Computed values

When Zn2SnO4 (P4122) with Zr at 1.5×10²¹ cm⁻³ on 6.25% of Zn sites (periodic neutral impurity centers of point group 2, first coordination shell of 6 O, pristine r2SCAN lattice vectors, non-SOC calculation) is calculated with TASK on r²SCAN geometries (remark: not checked against measurements; another form is close in energy, and other methods may prefer it), the Zr d second-lowest conduction-band level, mean energy relative to the valence band maximum is 5.31 eV, the bottom of the second Zr d level from the bottom in the conduction band, referenced to the valence band maximum is 4.94 eV, the upper edge of the second-lowest zirconium d level in the conduction band above the valence-band maximum is 5.72 eV, the occupancy of the second-lowest-energy Zr d-like state in the CB is 0.0 % and the share on Zr of the second-lowest Zr d level in the conduction band is 56 %.